DFT (LDA) run on MoReS2Se2 (P21/m), sheet, 2 layers finished: density of states within about 0.2 eV of the Fermi level = 0.439 states/eV per atom